an extra Ru atom in amorphous WO3, mean over cells' lowest sites
functional: r2SCAN+rVV10 on r2SCAN geometries
remark: not checked against measurements; a learned potential made the glass; charge or spin leaves the guest in some cells
(2+/1+) charge transition level above the VBM: 2.41 eV

W atom dissolved interstitially in amorphous Si3N4, in charge state +1, E_F = (E_VBM + E_CBM)/2, averaged over the most favourable site per cell
functional: r²SCAN
remark: not checked against measurements; a learned potential made the glass; the guest binds to a flaw of the glass in some cells; the glass settled further in some cells
dissolution energy relative to bulk W: 3.57 eV
solution energy relative to an isolated W atom: -4.35 eV